PBE+D3(BJ) run on ordered Mg0.5Hg0.5I2 (P21/m, No. 11) finished: length of lattice vector a = 8.662 Å, lattice parameter b = 4.355 Å, c = 13.36 Å, ρ = 5.101 g/cm3, mean nearest-neighbour distance = 2.771 Å, conventional unit-cell parameter β = 108.9 °
PBE run on 4H-CSi (10-10) surface (P63mc, No. 186), d_slab = 10.7 Å, hydrogen termination finished: IP = 5.0 eV